{"compound": "amorphous B40Mo38W12Si10", "method": "r²SCAN", "remark": "a learned potential made the glass", "density [g/cm³]": 9.328, "mean coordination": 10.7, "mean bond length [Å]": 2.532, "formation energy [eV/atom]": -0.0653}
{"compound": "a-Si0.69Al0.31O1.532N0.209", "method": "r2SCAN+rVV10", "remark": "a learned potential made the glass", "density [g/cm³]": 2.501, "Young's modulus [GPa]": 88.7, "mean coordination of the cations": 4.02, "mean bond length [Å]": 1.683, "formation energy [eV/atom]": -2.72}
{"compound": "a-Si0.66Al0.34O0.915N0.61", "method": "r2SCAN+rVV10", "remark": "a learned potential made the glass", "density [g/cm³]": 2.855, "Young's modulus [GPa]": 155, "mean coordination of the cations": 4.07, "mean bond length [Å]": 1.735, "formation energy [eV/atom]": -2.18}
{"compound": "amorphous La62Ti26Nb12 oxide", "method": "r2SCAN+rVV10", "remark": "a learned potential made the glass", "density [g/cm³]": 5.499, "Young's modulus [GPa]": 78.4, "mean coordination of the cations": 6.40, "mean bond length [Å]": 2.316, "formation energy [eV/atom]": -3.57}
{"compound": "a-Si6Se50Te44", "method": "r2SCAN+rVV10", "remark": "a learned potential made the glass", "density [g/cm³]": 4.884, "Young's modulus [GPa]": 15.5, "mean coordination": 2.27, "mean bond length [Å]": 2.559, "formation energy [eV/atom]": 0.0192}
{"compound": "a-Si0.79B0.21O0.948N0.632", "method": "r2SCAN+rVV10", "remark": "a learned potential made the glass", "density [g/cm³]": 2.552, "Young's modulus [GPa]": 131, "mean coordination of the cations": 3.78, "mean bond length [Å]": 1.636, "formation energy [eV/atom]": -2.03}
{"compound": "amorphous Si69Zr24B7 oxide", "method": "r2SCAN+rVV10", "remark": "a learned potential made the glass", "density [g/cm³]": 2.796, "Young's modulus [GPa]": 61.7, "mean coordination of the cations": 4.29, "mean bond length [Å]": 1.738, "formation energy [eV/atom]": -3.07}
{"compound": "amorphous 48.8Al2O3-45MgO-6.2Ta2O5 (mol%)", "method": "a learned potential", "density [g/cm³]": 3.545, "number density [atoms/nm³]": 84.57, "mean coordination of the cations": 4.62}
{"compound": "amorphous 64.6ZnO-31.2GeO2-4.2In2O3 (mol%)", "method": "r2SCAN+rVV10", "remark": "a learned potential made the glass", "density [g/cm³]": 5.233, "Young's modulus [GPa]": 81.0, "mean coordination of the cations": 4.33, "mean bond length [Å]": 1.938, "formation energy [eV/atom]": -1.66}
{"compound": "amorphous Zr95La5 oxynitride with 20% N", "method": "r2SCAN+rVV10", "remark": "a learned potential made the glass", "density [g/cm³]": 5.548, "Young's modulus [GPa]": 136, "mean coordination of the cations": 6.29, "mean bond length [Å]": 2.163, "formation energy [eV/atom]": -3.23}
{"compound": "a-Ge29As21Te42Se8", "method": "r2SCAN+rVV10", "remark": "a learned potential made the glass", "density [g/cm³]": 5.140, "Young's modulus [GPa]": 22.2, "mean coordination": 2.82, "mean bond length [Å]": 2.582, "formation energy [eV/atom]": 0.0392}
{"compound": "a-As50Sb12Sn8Te30", "method": "r2SCAN+rVV10", "remark": "a learned potential made the glass", "density [g/cm³]": 5.546, "Young's modulus [GPa]": 26.4, "mean coordination": 2.82, "mean bond length [Å]": 2.690, "formation energy [eV/atom]": 0.0588}
{"compound": "a-Ge20Te60Se20", "method": "r2SCAN+rVV10", "remark": "a learned potential made the glass", "density [g/cm³]": 5.150, "Young's modulus [GPa]": 18.1, "mean coordination": 2.47, "mean bond length [Å]": 2.614, "formation energy [eV/atom]": 0.00374}
{"compound": "amorphous 78SiO2-14.6B2O3-4.3Al2O3-3Na2O (mol%)", "method": "r2SCAN+rVV10", "remark": "a learned potential made the glass", "density [g/cm³]": 2.160, "Young's modulus [GPa]": 45.5, "mean coordination of the cations": 3.80, "mean bond length [Å]": 1.644, "formation energy [eV/atom]": -2.85}
{"compound": "amorphous Si50La40Ge10 oxide", "method": "r2SCAN+rVV10", "remark": "a learned potential made the glass", "density [g/cm³]": 4.295, "Young's modulus [GPa]": 69.7, "mean coordination of the cations": 5.27, "mean bond length [Å]": 2.118, "formation energy [eV/atom]": -3.18}
{"compound": "amorphous Ni42Cu30P18Au10 alloy", "method": "r²SCAN", "remark": "a learned potential made the glass", "density [g/cm³]": 9.463, "mean coordination": 11.4, "mean bond length [Å]": 2.529, "formation energy [eV/atom]": -0.169}
{"compound": "a-Sb60S23Te17", "method": "r2SCAN+rVV10", "remark": "a learned potential made the glass", "density [g/cm³]": 5.414, "Young's modulus [GPa]": 24.4, "mean coordination": 2.72, "mean bond length [Å]": 2.767, "formation energy [eV/atom]": -0.0173}
{"compound": "amorphous Fe76B16Co8 alloy", "method": "r²SCAN", "remark": "a learned potential made the glass", "density [g/cm³]": 7.496, "mean coordination": 12.3, "mean bond length [Å]": 2.493, "formation energy [eV/atom]": 0.0428}
{"compound": "amorphous Mo55B40Ti5 alloy", "method": "r²SCAN", "remark": "a learned potential made the glass", "density [g/cm³]": 8.255, "mean coordination": 11.5, "mean bond length [Å]": 2.575, "formation energy [eV/atom]": -0.134}
{"compound": "a-Ge8Se50Te42", "method": "r2SCAN+rVV10", "remark": "a learned potential made the glass", "density [g/cm³]": 5.002, "Young's modulus [GPa]": 16.6, "mean coordination": 2.29, "mean bond length [Å]": 2.573, "formation energy [eV/atom]": 0.0312}
{"compound": "amorphous 81.7ZnO·14.8Ga2O3·3.6In2O3", "method": "r2SCAN+rVV10", "remark": "a learned potential made the glass", "density [g/cm³]": 5.364, "Young's modulus [GPa]": 85.7, "mean coordination of the cations": 4.22, "mean bond length [Å]": 1.966, "formation energy [eV/atom]": -1.67}
{"compound": "a-Si0.57Al0.27Y0.16O1.298N0.325", "method": "r2SCAN+rVV10", "remark": "a learned potential made the glass", "density [g/cm³]": 3.235, "Young's modulus [GPa]": 123, "mean coordination of the cations": 4.46, "mean bond length [Å]": 1.855, "formation energy [eV/atom]": -2.76}
{"compound": "a-Si0.54Y0.25B0.13Al0.08O1.18N0.393", "method": "r2SCAN+rVV10", "remark": "a learned potential made the glass", "density [g/cm³]": 3.350, "Young's modulus [GPa]": 103, "mean coordination of the cations": 4.49, "mean bond length [Å]": 1.894, "formation energy [eV/atom]": -2.65}
{"compound": "a-SiO0.687N0.875", "method": "r2SCAN+rVV10", "remark": "a learned potential made the glass", "density [g/cm³]": 2.869, "Young's modulus [GPa]": 189, "mean coordination of the cations": 4.00, "mean bond length [Å]": 1.701, "formation energy [eV/atom]": -1.78}